Computed values

amorphous Si3N4 surface with 4.3 NH2 nm⁻² and 4.3 NH nm⁻², MoCl5 adsorbed on a full inhibitor layer of HCOOH (bound by HCOOH + NH2* → CHO2* + NH3; 4.3 per nm²), supercell area 1.16 nm², p_gas = 10 Pa by transition-state theory on HSE06-D3(BJ)//r2SCAN+rVV10 (remark: not checked against measurements; one patch of a glass that a learned potential made; the slab has a lower form; with estimated vibrations) => log10 of the equilibrium fractional coverage by the intact molecule, ignoring reactions (400 °C) -4.9